Calculated properties

DFT (PBEsol) run on ordered GeTe1.5S0.5 [C2] finished: mean distance from S to its 2 nearest neighbours = 2.257 Å, mean distance from Te to its 2 nearest neighbours = 2.626 Å